First-principles data

formula & symmetry & method & remark & result \\
\hline
ZnCu2Ca3 & P4/mmm, #123 & DFT (r2SCAN) & - & volume per atom 23 Å^3/atom \\
PdRu2Y3 & P4/mmm, #123 & DFT (r2SCAN) & - & imaginary part of the interband dielectric function at 0.5 eV 63; imaginary part of the interband dielectric function at 0.75 eV 38; imaginary part of the interband dielectric function at 1 eV 32; imaginary part of the interband dielectric function at 1.25 eV 26; imaginary part of the interband dielectric function at 1.5 eV 20; imaginary part of the interband dielectric function at 2 eV 12 \\
AlAu4MgSc2 & R-3m, #166 & DFT (r2SCAN) & - & reflectance at a wavelength of 450 nm 40 %; reflectance at a wavelength of 550 nm 51 %; reflectance at a wavelength of 633 nm 65 %; reflectance at a wavelength of 650 nm 68 % \\
Rb3H2I & P-3m1, #164 & r²SCAN+rVV10 & - & average Bader volume of Rb 32.1 Å3; average Bader volume of H 23.9 Å3; average Bader volume of I 56.6 Å3 \\
OsAc3Br3 & P2_1/m, #11 & r²SCAN+rVV10 & - & Fermi-level density of states 0.054 per eV per atom \\
TcCs3H8 & I-42m, #121 & DFT (r2SCAN) & - & bulk modulus B 22 GPa \\
ThCeK2Te4 & P2/m, #10 & hybrid DFT (HSE06) & - & calculated band gap E_g 0.0 eV \\
Pt2Rh3V3 & Pmmm, #47 & r²SCAN with spin–orbit coupling & - & magnetocrystalline anisotropy K 1.14 MJ/m³; MCA energy 0.26 meV per magnetic atom \\
Bi2TeS2 & R-3m, #166 & r²SCAN+rVV10 & - & m_h* (ab plane) 0.95 m_e; m_h* (∥ c) 2.0 m_e \\
HgReO4Cl & C2/m & r²SCAN+rVV10 shifted to the HSE06 gap & - & lowest photon energy with direct absorption coefficient α_dir ≥ 1 μm⁻¹ 4.40 eV; calculated E_onset − E_g 0.14 eV; lowest photon energy with direct absorption coefficient α_dir ≥ 10 μm⁻¹ 4.87 eV; linear absorption coefficient (direct transitions, 589 nm) 0.00 per μm; theoretical maximum power conversion efficiency of a 0.5 μm thick solar cell from direct absorption 0.0 % \\
Y3Si5 & Fdd2 & DFT (r2SCAN) & - & volume-normalised absorption cross-section of a small spherical particle in water over 400–700 nm 13 μm²/μm³; volume-normalised absorption cross-section of a small spherical particle in water over 700–1350 nm 5.0 μm²/μm³ \\
V5KSe8 & Cm, #8 & DFT (r2SCAN) & - & modulus of rigidity 31.7 GPa; modulus of elasticity 79.7 GPa; Poisson ratio 0.26; mass density 5.14 g/cm^3; bulk modulus of elasticity 54.3 GPa; elastic anisotropy (universal index) 0.38 \\
Np2CrLi3Se6 & C2/m, #12 & DFT (r2SCAN) & - & m* of holes at 8° from the normal to (100) 0.95 m_e; m_h* along b 1.1 m_e; m_h at 8° to [001] 5.2 m_e \\
SnK4Br6 & R-3c, #167 & r²SCAN with spin–orbit coupling & - & hole-band spin splitting 0.00 meV; spin-splitting coefficient α_VB 0.00 eV Å; conduction-band spin splitting 0.00 meV; coefficient α of the linear-in-k spin splitting in the conduction band 0.00 eV Å \\
Be2LiKAs2 & P-3m1, #164 & DFT (r2SCAN) & - & m_h* (ab plane) 0.36 m_e; m_h* (∥ c) 12 m_e \\
VUSe3 & Pnma, #62 & DFT (r2SCAN) & - & ⟨q_Bader⟩(U) 1.96 e; ⟨q_Bader⟩(V) 1.27 e; ⟨q_Bader⟩(Se) -1.08 e \\
NiUGe & Pnma, #62 & DFT (r2SCAN) & metallic, and in good metals electrons carry most of the heat & B/G ratio 1.63; longitudinal wave velocity 3.87 km s⁻¹; v_t 2.25 km s⁻¹; Debye sound velocity v_D 2.49 km s⁻¹; Debye temp. 284 K; minimum lattice thermal conductivity 0.68 W/m·K \\
beta-diplatinum silicide & - & DFT (r2SCAN) & - & Re(ε) at 633 nm 15; optical dielectric constant (imaginary part, 633 nm) 29 \\
RhCaAs2 & Pnma, #62 & DFT (r2SCAN) & - & Ca 3d partial density of states at the Fermi level per eV per Ca atom 0.27; Rh 4d partial density of states at the Fermi level per eV per Rh atom 0.82; As 4s partial density of states at the Fermi level per eV per As atom 0.011; As 4p partial density of states at the Fermi level per eV per As atom 0.29 \\
C16H10CdN6S2 & P-1, #2 & r²SCAN+rVV10 & - & NN C–H separation 1.08 angstrom; NN C–N separation 1.17 angstrom; nearest-neighbour spacing d(N–N) 1.33 angstrom; nearest-neighbour spacing d(C–C) 1.38 angstrom; NN C–S separation 1.64 angstrom; NN Cd–N separation 2.29 angstrom \\
RaTeF & C2/m, #12 & r²SCAN+rVV10 & - & volume per atom 30 Å^3/atom \\
Ba5Ta2O10 & Cmc21 & r²SCAN shifted to the HSE06 gap & - & static index of refraction (electronic only) 1.96; clamped-ion dielectric permittivity ε(∞) 3.86; index of refraction n for 589 nm light 2.00; long-wavelength Δn 0.022; birefringence value (Δn) at λ = 589 nm 0.022; ν_d 35 \\
Ce2SiBr2 & R-3m, #166 & r²SCAN+rVV10 & - & calculated E_g^dir 0.14 eV \\
Ni4Hf2ScSi4 & Immm, #71 & DFT (r2SCAN) & - & imaginary part of the interband dielectric function at 3 eV 14; imaginary part of the interband dielectric function at 5 eV 10 \\